[HISS] HfPdAu2 [Pmmn], (001) surface, 20.0 Å film (remark: doubtful: it includes the strain energy of another functional's geometry): E_surf = 1.5 J m-2
[BLYP] lanthanum oxide (La₂O) [P4/mmm], (110)-oriented surface, 10.2 Å film (remark: doubtful: it includes the strain energy of another functional's geometry): E_surf = 0.6 J m-2
[AM05] LaZnAsN [R3m], (11-20) surface, 5.9 Å film (remark: doubtful: it includes the strain energy of another functional's geometry): E_surf = 0.9 J m-2
[DFT-r2SCAN] layered LiMoO₂ [R3̄m], (101̄0)-oriented surface, 4.0 Å film: E_surf = 1.8 J m-2
[WC] BaAg₂Zn₂ intermetallic [I4/mmm], (100)-oriented surface, 7.1 Å film: E_surf = 0.9 J m-2
[DFT-HSE06] lithium copper chloride (Li₃CuCl₄) [R3m], (112̄0)-oriented surface, 3.8 Å film: E_surf = 0.2 J m-2
[DFT-r2SCAN] ZrAgAl intermetallic [I4mm], (100)-oriented surface, 10.6 Å film: E_surf = 1.8 J m-2
[SevenNet-0 (machine-learned potential)] SrSbO2Cl [P21/m], (010) surface, 8.3 Å film: E_surf = 0.4 J m-2
[DFT-HSE06] RbLiZnO2 [I-4m2], (100) surface, 5.2 Å film: E_surf = 0.8 J m-2
[SOGGA] calcium palladium germanide (Ca₂Pd₆Ge₃) [P6̄2m], (101̄0)-oriented surface, 12.6 Å film (remark: doubtful: it includes the strain energy of another functional's geometry): E_surf = 1.1 J m-2
[optB88-vdW] AuCu₂Sn₃ intermetallic [R3̄], (112̄0)-oriented surface, 3.6 Å film (remark: doubtful: it includes the strain energy of another functional's geometry): E_surf = 0.8 J m-2
[rev-vdW-DF2] MnAu₃ intermetallic [P6₃/mmc], (0001)-oriented surface, 11.7 Å film (remark: not the ground state; doubtful: it includes the strain energy of another functional's geometry): E_surf = 1.1 J m-2